{"compound": "ordered MgTe0.75Se0.25", "space_group": "P-4m2", "method": "HSE06 hybrid DFT", "n-type Fermi surface complexity factor N_v*K* from HSE06": 0.9, "HSE06 electron effective mass along the lightest direction [m₀]": 0.23, "HSE06 conduction-band effective mass in the heavy-mass direction [m₀]": 0.24, "smallest HSE06-calculated vertical energy difference between the electron band and the next band near the CB edge [eV]": 0.65, "assured electron Fermi-surface complexity factor N_v*K* at the HSE06 level": 0.9, "assured electron density-of-states effective mass (HSE06) [m₀]": 0.22}
{"compound": "MgSnP2", "space_group": "I-42d", "method": "HSE06 hybrid DFT", "n-type Fermi surface complexity factor N_v*K* from HSE06": 0.9, "HSE06 electron effective mass along the lightest direction [m₀]": 0.18, "HSE06 conduction-band effective mass in the heavy-mass direction [m₀]": 0.18, "smallest HSE06-calculated vertical energy difference between the electron band and the next band near the CB edge [eV]": 0.14, "assured electron Fermi-surface complexity factor N_v*K* at the HSE06 level": 0.9, "assured electron density-of-states effective mass (HSE06) [m₀]": 0.17}
{"compound": "monoclinic Ga2O3", "method": "HSE06 hybrid DFT", "n-type Fermi surface complexity factor N_v*K* from HSE06": 1, "HSE06 electron effective mass along the lightest direction [m₀]": 0.27, "HSE06 conduction-band effective mass in the heavy-mass direction [m₀]": 0.28, "assured electron Fermi-surface complexity factor N_v*K* at the HSE06 level": 1, "assured electron density-of-states effective mass (HSE06) [m₀]": 0.27, "smallest HSE06 direct gap between the first and second conduction bands near the band edge (up to 5 eV) [eV]": 3.39}
{"compound": "ordered ZnTe0.5Se0.5", "space_group": "R3m", "method": "HSE06 hybrid DFT", "n-type Fermi surface complexity factor N_v*K* from HSE06": 0.9, "HSE06 electron effective mass along the lightest direction [m₀]": 0.15, "HSE06 conduction-band effective mass in the heavy-mass direction [m₀]": 0.15, "smallest HSE06-calculated vertical energy difference between the electron band and the next band near the CB edge [eV]": 1.74, "assured electron Fermi-surface complexity factor N_v*K* at the HSE06 level": 0.9, "assured electron density-of-states effective mass (HSE06) [m₀]": 0.14}
{"compound": "zinc-blende ZnS", "space_group": "F-43m", "method": "HSE06 hybrid DFT", "n-type Fermi surface complexity factor N_v*K* from HSE06": 1, "HSE06 electron effective mass along the lightest direction [m₀]": 0.21, "HSE06 conduction-band effective mass in the heavy-mass direction [m₀]": 0.21, "assured electron Fermi-surface complexity factor N_v*K* at the HSE06 level": 1, "assured electron density-of-states effective mass (HSE06) [m₀]": 0.20, "smallest HSE06 direct gap between the first and second conduction bands near the band edge (up to 5 eV) [eV]": 4.15}
{"compound": "ordered CdTe0.75Se0.25", "space_group": "Pmm2", "method": "HSE06 hybrid DFT", "n-type Fermi surface complexity factor N_v*K* from HSE06": 0.9, "HSE06 electron effective mass along the lightest direction [m₀]": 0.11, "HSE06 conduction-band effective mass in the heavy-mass direction [m₀]": 0.11, "smallest HSE06-calculated vertical energy difference between the electron band and the next band near the CB edge [eV]": 1.82, "assured electron Fermi-surface complexity factor N_v*K* at the HSE06 level": 0.9, "assured electron density-of-states effective mass (HSE06) [m₀]": 0.10}
{"compound": "Ge3Te2Se", "space_group": "P-3m1", "method": "HSE06 hybrid DFT", "n-type Fermi surface complexity factor N_v*K* from HSE06": 2, "HSE06 electron effective mass along the lightest direction [m₀]": 0.08, "HSE06 conduction-band effective mass in the heavy-mass direction [m₀]": 0.20, "smallest HSE06-calculated vertical energy difference between the electron band and the next band near the CB edge [eV]": 0.16, "assured electron Fermi-surface complexity factor N_v*K* at the HSE06 level": 1.4, "assured electron density-of-states effective mass (HSE06) [m₀]": 0.11}